BaSrAl4 (F-43m), neutral Sr-on-Ba antisite, 24-atom cell, from the pure elements | DFT-HSE06 (remark: doubtful: it includes the strain energy of another functional's geometry) | defect formation energy -0.17 eV
CdZn$_2$Te$_3$ (Cmc2$_1$), neutral Cd on the Zn site (Cd$_{Zn}$), supercell of 36 atoms | DD-RSH-CAM | theoretical largest energy gap near the Fermi level 2.313 eV | theoretical E$_{LUMO}$ − E$_{HOMO}$ 2.313 eV
Al$_2$Mg$_2$S$_2$Se$_3$, sheet | GAM | ionization energy 4.59 eV
Ni6Sn7Bi (Pm) | HSE12 | N(E) within ~0.4 eV of E$_F$ 0.275 states/eV per atom